We ran PBEsol on monoclinic TiNbVN3 (Cm, No. 8) and found that its longitudinal speed of sound in a polycrystal is 9.338 km/s, its transverse speed of sound in a polycrystal is 5.505 km/s and its elastic Debye temperature is 856.4 K.

We ran r2SCAN on rhombohedral TeO3 (R-3c, No. 167) ((11-20) plane strained biaxially by -1.5%) and found that its strain normal to the (11-20) plane is 0.480 %.

When monoclinic Tl3Ga3SSe5 (Cm, No. 8) is calculated with r²SCAN+D3(BJ), the hole mass (harmonic mean over directions) is 0.191 m_e.

When C11b Cr2Al is calculated with LDA (remark: without LO-TO splitting), the highest zone-center phonon is 406 cm-1.

We ran PBEsol on monoclinic Ba3Mg2As4 (C2/m, No. 12) (at a pressure of 4.5 GPa) (remark: without LO-TO splitting) and found that its highest zone-center phonon is 294 cm-1.

When tetragonal Mg2IrPtCu4 (I4/mmm, No. 139) is calculated with SevenNet-l3i5 (machine-learned potential), the volume is 14.1 Å³/atom.

We ran PBEsol on rhombohedral BaIr2Cu (R3m, No. 160) ((0001) plane strained biaxially by -1.2%) (remark: without LO-TO splitting) and found that its highest zone-center phonon is 233 cm-1.

When tetragonal TiMg (P4/nmm, No. 129) is calculated with r2SCAN (remark: without LO-TO splitting), the highest zone-center phonon is 284 cm-1.

When wurtzite GaN (sheared by +3% between the [0001] and [1-100] axes) is calculated with HSE06, the computed smallest direct gap is 3.120 eV. In the lab, unstrained GaN (wurtzite, P63mc) shows a band gap of 3.4 eV (at Γ).

We ran vdW-DF2 on rhombohedral In3AlP3Sb (R3m, No. 160) and found that its elastic constant C44 is 22.11 GPa, its Poisson's ratio (Hill average) is 0.272, its Vickers hardness (empirical estimate) is 3.569 GPa, its longitudinal speed of sound in a polycrystal is 4.261 km/s, its transverse speed of sound in a polycrystal is 2.386 km/s and its elastic Debye temperature is 256.5 K.

We ran PET-OMAD-S (machine-learned potential) on VIr3 (Pm-3m) and found that its bulk modulus is 323 GPa.

We ran AM05 on GaAsTe2 (R-3m) and found that its formation energy is -0.07 eV/atom.